Calculated properties

| Compound | Space group | Case | Method | Result |
|---|---|---|---|---|
| La2Mn3IrSi4 | P-4m2 | - | DFT-r2SCAN | shear modulus G 69 GPa; Young's modulus of elasticity 168 GPa |
| HfZr2C2 | C2/c | (10-1) surface | DFT-r2SCAN | surface energy σ 1.81 J/m^2 |